First-principles data

We ran r²SCAN+rVV10 on MoO2Cl2 adsorbed on a full inhibitor layer of HCOOH (bound by HCOOH → CHO2* + ½ H2; 7.2 per nm²) on bare Mo(110) slab (surface cell area 1.54 nm²) (remark: not checked against measurements; the adsorbed precursor is ionized, so this holds only at about one per cell) and found that its non-dissociative adsorption energy (negative if bound) is -0.75 eV.
When (1-ethyl-1,4-cyclohexadiene)(ethylbenzene)ruthenium adsorbed on a full inhibitor layer of bis(dimethylamino)dimethylsilane (bound by SiMe2(NMe2)2 + H* → SiC4H12N* + C2H7N; 2.1 per nm²) on amorphous SiO2 with 4.1 OH/nm² (surface cell area 1.45 nm²) is calculated with rev-vdW-DF2//r²SCAN+rVV10 (remark: not checked against measurements; one patch of a glass that a learned potential made; the slab has a lower form), the non-dissociative adsorption energy (negative if bound) is -0.79 eV.
We ran optB88-vdW//r²SCAN+rVV10 on methoxo(methyl)bis(methylcyclopentadienyl)hafnium adsorbed on bare cubic TaN(100), distorted (surface cell area 1.54 nm²) (remark: not checked against measurements; a structure isn't fully relaxed; its electronic state is in doubt; the ideal slab's distortion is peculiar to this cell) and found that its non-dissociative adsorption energy (negative if bound) is -2.07 eV.
We ran ωB97M-V//r²SCAN+rVV10 on imidazole adsorbed on amorphous HfO2 with 6.7 OH/nm² (surface cell area 1.19 nm²) (remark: not checked against measurements; one patch of a glass that a learned potential made) and found that its non-dissociative adsorption energy (negative if bound) is -1.63 eV.
When MoCl5 adsorbed on a full inhibitor layer of benzenethiol (bound by PhSH → C6H5* + S* + ½ H2; 2.0 per nm²) on bare W(110) slab (surface cell area 1.48 nm²) is calculated with r²SCAN+rVV10 (remark: not checked against measurements; the inhibitors move aside, over an unknown barrier), the non-dissociative adsorption energy (negative if bound) is -2.18 eV.
When Mo(CO)6 adsorbed on a full inhibitor layer of 2,2,6,6-tetramethyl-3,5-heptanedione (enol) (bound by Hthd + OH* → C11H19O2* + H2O; 1.8 per nm²) on amorphous Al2O3 with 7.2 OH/nm² (surface cell area 1.11 nm²) is calculated with HSE06-D3(BJ)//r²SCAN+rVV10 (remark: not checked against measurements; one patch of a glass that a learned potential made; the slab has a lower form), the non-dissociative adsorption energy (negative if bound) is -0.43 eV.
We ran rev-vdW-DF2//r²SCAN+rVV10 on tetraisopropoxohafnium adsorbed on bare Cu(111) slab (surface cell area 1.48 nm²) (remark: this method missed its lab check on desorption) and found that its non-dissociative adsorption energy (negative if bound) is -1.39 eV.
When tricarbonyl(trimethylenemethane)ruthenium adsorbed on a full inhibitor layer of methanethiol (bound by MeSH → CH3S* + ½ H2; 6.2 per nm²) on clean (100)-oriented TiN surface (surface cell area 1.78 nm²) is calculated with optB88-vdW//r²SCAN+rVV10 (remark: not checked against measurements), the non-dissociative adsorption energy (negative if bound) is -0.57 eV.
When Mo(CO)6 adsorbed on a full inhibitor layer of HCOOH (bound by HCOOH + NH2* → CHO2* + NH3; 4.3 per nm²), less one molecule per cell, on a-Si3N4 with an areal density of 4.3 per nm² for NH2 and 4.3 per nm² for NH (surface cell area 1.16 nm²) is calculated with HSE06-D3(BJ)//r²SCAN+rVV10 (remark: not checked against measurements; one patch of a glass that a learned potential made; the slab has a lower form), the non-dissociative adsorption energy (negative if bound) is -0.70 eV.
We ran optB88-vdW//r²SCAN+rVV10 on (cyclopentadienyl)tris(dimethylamido)hafnium adsorbed on a full inhibitor layer of aniline (bound by aniline → C6H6N* + ½ H2; 1.9 per nm²), less one molecule per cell, on bare Ru(0001) slab (surface cell area 1.57 nm²) (remark: not checked against measurements) and found that its non-dissociative adsorption energy (negative if bound) is -1.83 eV.
We ran rev-vdW-DF2//r²SCAN+rVV10 on HfCl4 adsorbed on a full inhibitor layer of butylphosphonic acid (bound by BuPO3H2 + OH* → PC4H10O3* + H2O; 5.6 per nm²) on Cu2O(100) slab with 5.6 bridge-bonded OH per nm² (native Cu oxide model) (surface cell area 1.43 nm²) (remark: not checked against measurements) and found that its non-dissociative adsorption energy (negative if bound) is -0.27 eV.
We ran r²SCAN+rVV10 on bis(tert-butylimido)bis(dimethylamido)molybdenum adsorbed on amorphous TiO2 with 4.1 OH/nm² (surface cell area 1.46 nm²) (remark: not checked against measurements; one patch of a glass that a learned potential made) and found that its non-dissociative adsorption energy (negative if bound) is -1.87 eV.